Simulation summary

When the neutral point defect Sc_In (site 1 of 2) in ScIn₂AlN₄ (scandium indium aluminum nitride) (space group P2/m, #10) (supercell size: 32 atoms, reference: pure elements) is calculated with SevenNet-0 (machine-learned potential), the energy of formation is -4.3 eV.
We ran r²SCAN on a neutral Pd vacancy in YbPd (space group Pm-3m) (32-atom cell, Pd-rich) and found that its energy of formation is 1.5 eV.
We ran MACE-MPA-0 (machine-learned potential) on the neutral point defect Ga_Mg in MgV₄GaC₂ (magnesium vanadium gallium carbide) (space group P6̄m2, #187) (supercell size: 32 atoms, reference: pure elements) and found that its energy of formation is -1.3 eV.
When the neutral point defect V_Ti (site 2 of 2) in HfTi₂N₃ (hafnium titanium nitride) (space group P1̄, #2) (supercell size: 24 atoms, reference: pure elements) is calculated with r²SCAN, the energy of formation is 3.1 eV.
We ran BLYP on the neutral point defect Ti_Ag (4-fold site) in Ti₃Ag₃S₈ (titanium silver sulfide) (space group R3̄m, #166) (supercell size: 28 atoms, reference: pure elements) (remark: doubtful: it includes the strain energy of another functional's geometry) and found that its energy of formation is -2.8 eV.
We ran r²SCAN on the neutral point defect V_Al (site 1 of 2) in Ga₄Al₂PAs₅ (space group P1, #1) (supercell size: 24 atoms, reference: pure elements) (remark: doubtful) and found that its energy of formation is 4.2 eV.
We ran AM05 on the neutral point defect V_Ga (site 4 of 4) in Ga₇As₆Sb (space group I4̄m2, #119) (supercell size: 28 atoms, reference: pure elements) (remark: doubtful: it includes the strain energy of another functional's geometry) and found that its energy of formation is 3.3 eV.
When the neutral point defect V_Sn (site 1 of 4) in La₃Co₂Sn₇ intermetallic (space group P2/m, #10) (supercell size: 24 atoms, reference: pure elements) is calculated with GGA-PBEsol, the energy of formation is 1.5 eV.